Formula  Symmetry  Theory  ΔH<sub>f</sub> [eV/atom]
BHf<sub>2</sub>Ru<sub>6</sub>  Fm-3m  r2SCAN  -0.41